Simulation summary

compound  system  method  remark  result
the reaction MoH(Cp)* → Mo(Cp)* + H* on Mo(111)  -  optB88-vdW//rev-vdW-DF2  this method puts whole depositions too far uphill  ΔE of reaction with adsorbates at infinite separation -0.16 eV
bare Ru(0001) surface  reaction HfCl4 → HfCl3* + Cl* at a full inhibitor layer of butanethiol (bound by BuSH → C4H9S* + ½ H2; 5.7 per nm²), less one molecule per cell,, cell footprint 1.57 nm²  r2SCAN+rVV10  not checked against measurements  final-state energy with products adsorbed, relative to reactants at infinite separation -1.09 eV